When Sr₃Al₂O₆ (I4/mmm, #139) is calculated with diffusion Monte Carlo on cohesion (with LDA's fixed nodes, against r²SCAN), the DMC correction to E_coh is -0.02 eV/atom. We ran r²SCAN+U+rVV10 on Ca₃Cu₈O₁₁ (P2/m, #10) and found that its largest local moment is 0.63 Bohr magnetons and its magnetization is 0.00 T. We ran r2SCAN on the (211̄) V₈MoGe surface (P2/m, #10) and found that its workfunction is 4.5 eV. When the (100) WRh surface (Pmma, #51) is calculated with r2SCAN, the surface energy is 2.6 J/m^2. We ran r²SCAN+rVV10 on GeNbSbO5 (P1) and found that its density ρ is 5.81 g cm⁻³. We ran r²SCAN+rVV10 on Be₃Sb₂P₄ (P2₁, #4) and found that its mean atomic volume is 19 Å³ per atom. We ran r²SCAN+rVV10 on GdSI (Pmmn, #59) and found that its density ρ is 5.02 g cm⁻³, its decomposition energy (negative if stable) is 14 meV atom⁻¹ and its E_coh is 4.97 eV/atom. As measured, GdSI (hexagonal, P-6) has a density of 4.98 g/cm³ (X-ray density). We ran r2SCAN on KBaBi2CrTc3O12 (R3) and found that its net magnetic moment μ is 0.0 μ_B/atom. When YTa₃N₆ (Ia3̄, #206) is calculated with r2SCAN, the net magnetic moment μ is 0.0 μ_B/atom. We ran r²SCAN+rVV10 on PmTaBr8 (P-1) and found that its mean atomic volume is 33 Å³ per atom. We ran r²SCAN+U on BaCo₂RuO₅ (Cm, #8) and found that its mean atomic volume is 13 Å³ per atom. When ZnRu₂O₅ (Cmcm, #63) is calculated with r2SCAN, the largest local moment is 1.05 Bohr magnetons, the magnetization is 0.00 T and the E(lowest non-FM order) − E(FM) is -3 meV per magnetic atom. We ran r2SCAN on Ti₇FeC₆N₂ (Fm3̄m, #225) and found that its mean atomic volume is 10 Å³ per atom. When MnF₃ (P2₁2₁2₁, #19) (transition: Curie) is calculated with HSE06 fit to orders, Monte Carlo, the Curie temperature from HSE06 energy mapping is 12 K. We ran r2SCAN on Co₂Rh₄Be₃Al₂ (I4/mmm, #139) (remark: the magnetic order is undecided) and found that its net magnetic moment μ is 0.0 μ_B/atom. When Na₂RhH₂ (I4/mmm, #139) is calculated with r²SCAN+rVV10, the net magnetic moment μ is 0.0 μ_B/atom.